Simulation summary

(001) Ge₂IrNiPd₂ surface in P4̄m2, 19.1 Å film | DFT-PBEsol | mean nearest-neighbour distance: 2.454 Å | film thickness t from the outermost nuclear positions: 16.94 Å | min. internuclear distance: 2.415 Å
(010) NbO₅Ta surface in P2₁/m, 7.7 Å film | DFT-PBE | mean nearest-neighbour distance: 1.868 Å | film thickness t from the outermost nuclear positions: 6.314 Å | min. internuclear distance: 1.818 Å